GdCoGe₃ in Pmn2₁, #31
functional: PBEsol+SOC
total magnetic moment per atom: 1.38 μB/atom

Ba₂CuP₂ in Cmc2₁, #36
functional: r2SCAN
ρ: 4.507 g cm⁻³
mean NN distance: 2.668 Å
length of lattice vector a: 4.156 Å
lattice constant b: 17.94 Å
unit-cell parameter c: 7.911 Å
mean Cu-site bond distance (CN = 4): 2.581 Å

Hf₂WC₂N in Imm2, #44
functional: PET-MAD-S 1.6 (machine-learned potential)
VRH shear modulus G: 135.5 GPa
E_Hill: 346.0 GPa
Poisson's ratio νH in the Hill approximation: 0.277
isotropic aggregate VP: 5.619 km/s
transverse sound velocity vt of the polycrystalline aggregate: 3.121 km/s
Debye temperature ΘD from the average sound velocity: 458.2 K

Sr₄SbPBr₂ in P2₁/m, #11
functional: PET-OMat-S (machine-learned potential)
heat of formation: -1.56 eV per atom

Pt₃CuAl₃ in R3m, #160
functional: SevenNet-0 (machine-learned potential)
remark: without LO-TO splitting
highest phonon wavenumber at q = 0 (without LO–TO splitting): 441 cm^-1

ordered Ta₀.₅Nb₀.₅Pd₂ in Cmmm, #65, ε_biax = +2% in the (001) plane
functional: HSE06
near-Fermi-level density of states (DOS, window half-width ≈ 0.2 eV): 0.358 states/eV per atom
E_strain: 15.97 meV atom⁻¹
direction-averaged in-plane stress σip (positive for tension): 7.684 GPa

InAu₂Sb in P4/mmm, #123
functional: r2SCAN
heat of formation: -0.14 eV per atom

BaSrMnSbO₆ in F4̄3m, #216
functional: SevenNet-0 (machine-learned potential)
remark: without LO-TO splitting
highest phonon wavenumber at q = 0 (without LO–TO splitting): 602 cm^-1